1. InAlN2 in P-6m2: GGA-PBE harmonic average of the effective mass of holes over crystal directions 0.606 m₀
2. B$_{3}$NP$_{2}$ in Imm2, No. 44, +3% biaxial strain in (100), no Poisson relaxation: LDA harmonic average of the effective mass of holes over crystal directions 0.303 m₀
3. Ti$_{2}$ScTlS$_{6}$ in Pmm2, No. 25: GGA-PBE harmonic average of the effective mass of holes over crystal directions 0.661 m₀
4. Sr7CaTi8O24 in Pm-3m, +1% biaxial strain in the (111) plane, other dimensions held: GGA-PBE (remark: doubtful) harmonic average of the effective mass of holes over crystal directions 1.191 m₀